DFT results

[r2SCAN] Ga1 Ge3 Ni2 in P-4m2: bulk modulus = 122 GPa
[r2SCAN] Cl1 Cs3 O1 in Pnma: calculated density = 4.30 g/cc, energy relative to competing phases = -11 meV atom⁻¹, E_coh per atom = 2.83 eV atom⁻¹
[r2SCAN] TiGeO4 in Cmmm: calculated density = 5.17 g/cc, energy relative to competing phases = 15 meV atom⁻¹, E_coh per atom = 5.88 eV atom⁻¹
[r2SCAN] Ge1 Mo1 O4 in I4_1md: volume = 10.4 A^3/atom
[PBEsol+DMFT at 600 K with U = 5.6 eV and a fixed double counting, paramagnetic] B2 Fe5 in Cmmm, u: 5.6, double counting: fixed, bands: pbesol, kelvin: 600: Eg (DMFT, paramagnetic) = 0.0 eV, largest long-lived local moment along one axis in paramagnetic DMFT = 1.94 Bohr magnetons, largest instantaneous local magnetic moment along one axis from DMFT = 2.43 Bohr magnetons
[r2SCAN] Co1 Y4 in Fdd2: volume = 29.5 A^3/atom
[the RPA on formation and cohesion (on r2SCAN's orbitals)] Al1 Sc2 in P6_3/mmc: random-phase-approximation (RPA) formation energy = -0.38 eV atom⁻¹, cohesive energy E_coh from ACFDT-RPA = 4.07 eV atom⁻¹
[r2SCAN] Be1 O2 Zn1 in Pmc2_1: shear modulus G = 80 GPa, Young's modulus E = 209 GPa
[HSE06] Al4 O8 Sn1 in C2/m: computed E_gap = 5.47 eV
[r2SCAN] Be1 Cu7 in Fm-3m: calculated density = 8.50 g/cc, energy relative to competing phases = 35 meV atom⁻¹, E_coh per atom = 3.88 eV atom⁻¹, density of states at the Fermi energy = 0.32 per eV per atom
[r2SCAN] Co1 Ga5 Gd1 in P4/mmm: maximum atomic magnetic moment μ_max = 7.09 Bohr magnetons, magnetisation μ0M = 0.00 T, magnitude of the spin polarization at the Fermi level = 0.00 %, E(lowest non-FM order) − E(FM) = -21 meV per magnetic atom
[r2SCAN] ZrFe3Ge2 in P63/mmc, (10-13) surface: γ_surf = 1.74 J/m^2